First-principles data

When a Zn atom (bonded to 4 O at 1.94 to 2.06 Å) in amorphous InGaZnO₄ quenched at 3 K/ps (defect-free, quenched sample 3) is calculated with HSE06 on r2SCAN geometries (remark: such values missed their lab check; a learned potential made the glass), the quadrupole coupling C_Q of ⁶⁷Zn is -15.4 MHz.